MgCdZnSe3 [P1, triclinic] by DFT-r2SCAN => hole effective mass (harmonic mean over directions) 0.368 m₀, largest normal-mode wavenumber at the simulation cell's Brillouin-zone center 292.2 cm⁻¹, Mg2ZnSe3–Cd2ZnSe3 mixing energy (Cc endmembers as reference) 0.262 meV/atom
TaIrGa5 [P4/mmm, tetragonal] by r²SCAN+SOC (remark: doubtful) => DOS within ~0.2 eV of EF 0.376 states/eV per atom
Co2Si [Fm-3m] by r²SCAN+SOC => DOS within ~0.2 eV of EF 1.259 states/eV per atom, maximum site-projected spin moment 0.484 μB, maximum absolute m_orb over all atomic sites 0.035 μB
CoPSe (cobalt phosphoselenide) [Pmn2_1, orthorhombic] by DFT-r2SCAN => calculated E_gap 0.00 eV
BaCaGa4O8 [Imm2, orthorhombic], at 10 gigapascals by DFT-r2SCAN => longest Ba–neighbour distance in the first coordination sphere 2.914 angstrom, volume change -8.399 %
Sr5CaAg4Zn2 [C2/m] by PET-OMAD-S (machine-learned potential) => Voigt–Reuss–Hill shear modulus 17.44 GPa, isotropic Young's modulus in the Voigt–Reuss–Hill (VRH) scheme 44.09 GPa, largest normal-mode wavenumber at the simulation cell's Brillouin-zone center 158.5 cm⁻¹, Ca3Ag2Zn–Sr3Ag2Zn mixing energy (Cmmm endmembers as reference) 6.872 meV/atom, Voigt-Reuss-Hill Poisson ratio ν_VRH 0.264, polycrystalline P-wave velocity 3.225 km/s
β-PbO2 [P42/mnm] by DFT-HSE06 => calculated E_gap 0.32 eV; vs experimental value: optical gap = 1.7 eV (β)
NaAsS2 [R-3m, rhombohedral] by DFT-PBEsol => Voigt–Reuss–Hill shear modulus 34.37 GPa, isotropic Young's modulus in the Voigt–Reuss–Hill (VRH) scheme 85.06 GPa, elastic tensor component C11 117.0 GPa, elastic tensor component C12 27.25 GPa, elastic tensor component C13 30.20 GPa
In2Te3 (diindium tritelluride) [I4_1md, tetragonal] by DFT-PBEsol (remark: without LO-TO splitting) => highest optical phonon frequency at Γ 201 cm⁻¹
MgCd4S5 [Imm2] by DFT-r2SCAN => electron band mass 0.19 m₀
MgTe (magnesium telluride) [F-43m, cubic], strained +6.75% in shear between [001] and [110] by DFT-r2SCAN => total energy per atom referenced to zero strain 9.254 meV/atom, shear stress τ 1.304 GPa
IrPd2NiGe2 [P-4m2, tetragonal] by vdW-DF-cx => mean atomic volume 14.6 Å3/atom
InPO4 (indium(III) phosphate) [F-43m, cubic] by vdW-DF2 => electron band mass 0.46 m₀
SrCa3Pt [Pm-3m, cubic] by BEEF-vdW (remark: without LO-TO splitting) => highest optical phonon frequency at Γ 191 cm⁻¹
HfCoNiSi3 [R3m, rhombohedral], (0001) biaxial strain, ε = +0.5% by DFT-r2SCAN (remark: without LO-TO splitting) => highest optical phonon frequency at Γ 343 cm⁻¹
ScNiF6 [R-3] by DFT-HSE06 => heat of formation -3.07 eV/atom
CoNi7 [Fm-3m] by EAM (force field) => lowest zone-center optical phonon frequency (negative if imaginary) 138.8 cm⁻¹
Cu5Al [Cmmm, orthorhombic], at the lattice parameters of Ni5Al by MACE-MPA-0 (machine-learned potential) => lowest zone-center optical phonon frequency (negative if imaginary) 170.0 cm⁻¹
Sc2AsTe [P6_3/mmc, hexagonal], (0001) biaxial strain, ε = -3% by DFT-r2SCAN => lowest zone-center optical phonon frequency (negative if imaginary) 83.23 cm⁻¹
Ti2SiC [P4/mmm, tetragonal] by DFT-HSE06 => elastic tensor component C33 349.8 GPa, elastic tensor component C44 71.19 GPa, Voigt-Reuss-Hill Poisson ratio ν_VRH 0.256, polycrystalline P-wave velocity 8.377 km/s, transverse acoustic velocity vT in polycrystalline form 4.795 km/s, elastic-constant Debye temperature TD 673.3 K
Zr2Hf3Ir [R-3m, rhombohedral], at the lattice parameters of Zr2Ti3Ir by DFT-HSE06 => DOS within ~0.2 eV of EF 0.584 states/eV per atom
ordered GaP0.8As0.2 [Imm2, orthorhombic] by DFT-PBEsol => compression modulus 82 GPa
Sr2STe [R-3m], on the lattice of Ba2STe by PBEsol+D3(BJ) => calculated lowest direct bandgap 2.189 eV
BaCaPt2O6 [Amm2, orthorhombic] by DFT-r2SCAN (remark: without LO-TO splitting) => highest optical phonon frequency at Γ 673 cm⁻¹
BaRhAg2 [R-3m] by MACE-MPA-0 (machine-learned potential) => Voigt–Reuss–Hill shear modulus 14.63 GPa, isotropic Young's modulus in the Voigt–Reuss–Hill (VRH) scheme 39.88 GPa, elastic tensor component C11 115.9 GPa, elastic tensor component C12 46.20 GPa, elastic tensor component C13 17.41 GPa, elastic tensor component C33 68.52 GPa
NaCaAs [F-43m, cubic] by DFT-PBEsol => lowest zone-center optical phonon frequency (negative if imaginary) 176.3 cm⁻¹, directionally averaged lattice thermal conductivity κL at 300 K 6.631 W/mK, mean phonon thermal conductivity κph at 300 K, excluding phonon-isotope scattering 6.672 W/mK
hcp Ir [P63/mmc] by GFN1-xTB (tight binding) => lowest zone-center optical phonon frequency (negative if imaginary) 60.28 cm⁻¹
Ca4As2ClI [R-3m, rhombohedral] by DFT (LDA) => lowest zone-center optical phonon frequency (negative if imaginary) 49.26 cm⁻¹
NbRh2Al3 [P4/mmm, tetragonal] by DFT-r2SCAN => a-axis lattice constant 2.950 angstrom, length of lattice vector c 9.889 angstrom, ρ_calc 7.325 g cm⁻³, average nearest-neighbor distance ⟨dNN⟩ 2.612 angstrom, mean bond length at the Rh site for 8-fold coordination 2.568 angstrom
Rb2PdCl3Br [Amm2, orthorhombic] by DFT-PBEsol => heat of formation -1.41 eV/atom
SrPtH4 [Immm] by DFT-HSE06 => calculated E_gap 2.45 eV
InAlPSb [P2221] by revTPSS => hole effective mass (harmonic mean over directions) 0.145 m₀